Simulation summary

Within B2GP-PLYP-D3(BJ)//ωB97X-D3(BJ), the gas-phase dissociative electron attachment e⁻ + Nb(OH)2 → Nb(OH)⁻ + OH (remark: not checked against measurements) is found to have a thermochemical threshold Eth(0 K) of 5.00 eV. The removal of one surface atom as HfF4(g) on bare m-HfO2(001) + 17.1 HF(ads)/nm² in a rearranged geometry (simulation cell with a 1.05 nm² cross-section parallel to the surface) was studied in r2SCAN+rVV10 (remark: not checked against measurements; a rebuilt layer, which a real surface needn't reach; an upper bound), where its energy of removal at the most favourable site found, using surface ligands where any are needed equals 3.14 eV. Within r²SCAN, a free-standing (110) slab, 2.23 nm thick, of molybdenum (space group Im-3m, No. 229) (10-atomic-layer-thick film) (remark: not checked against measurements) is found to have an excess energy with respect to bulk at 0 K of 0.267 eV atom⁻¹ and an excess energy normalized by the nominal surface area at 0 K of 3.04 J m-2. Within harmonic transition-state theory on rev-vdW-DF2, the elementary step cyclo[C(CH2CH3)(O)CHCHCHCH]* → (EtCp)* + O* over Ir(211) (remark: this method missed its lab check on barriers) is found to have a log₁₀ of the forward rate constant kf (s⁻¹) at 200 °C of 1.7, a log₁₀ of the forward rate constant kf (s⁻¹) at 300 °C of 3.7, a log₁₀ of the forward rate constant kf (s⁻¹) at 400 °C of 5.0 and a log10 of the reverse rate coefficient in s⁻¹ per surface site at 300 °C, for unit coverages of the reacting species of -5.5. Within PBE0-D3(BJ)//ωB97X-D3(BJ), the gas-phase dissociative electron attachment e⁻ + TaEtCl4 → TaCl4⁻ + C2H5 (remark: not checked against measurements; a ground state's spin is unsure) is found to have a thermochemical threshold Eth(0 K) of 0.38 eV. the gas-phase DI channel e⁻ + WO2(OH) → 2e⁻ + WO(OH)⁺ + O was studied in r2SCAN-D4//ωB97X-D3(BJ) (remark: not checked against measurements), where its thermochemical threshold Eth(0 K) equals 15.44 eV. Within transition-state theory on r2SCAN+rVV10, the reaction Ru(PhEt)(Et-chd·H)* + H2 → RuH(PhEt)* + Et-chd·H2 on methylated amorphous SiO2 (a model of SiOCH), with 2.8 Si-CH3 and 1.4 OH per nm², carrying the product of O-H* + Ru(PhEt)(Et-chd) → O-Ru(PhEt)(Et-chd·H)* (1.45 nm² supercell, gas pressure 10 Pa) (remark: not checked against measurements; a higher saddle may lie on the way; a lower path may exist; an unconfirmed saddle; its electronic state is in doubt; one patch of a glass that a learned potential made; the slab may have a lower form; with estimated vibrations) is found to have a lg(A/s⁻¹) for the forward reaction of the adsorbed reactant, T = 250 °C of 9.7 and a log10[k(250 °C)/s⁻¹] for the adsorbed precursor state reacting of -2.7. Within transition-state theory with Eckart tunneling on PBE0-D3(BJ)//ωB97X-D3(BJ), the gas-phase protolysis IrCp(CO)2 + HCl → IrCl(CO)2 + CpH (remark: the same calculation in ωB97M-V missed its lab check on rates; a lower saddle may exist) is found to have a log10 k at 100 °C (high-pressure limit, k in cm³ molecule⁻¹ s⁻¹) of -30.5, a log10 k at 200 °C (high-pressure limit, k in cm³ molecule⁻¹ s⁻¹) of -26.9, a log10 k at 300 °C (high-pressure limit, k in cm³ molecule⁻¹ s⁻¹) of -24.5 and a log10 k at 400 °C (high-pressure limit, k in cm³ molecule⁻¹ s⁻¹) of -22.9.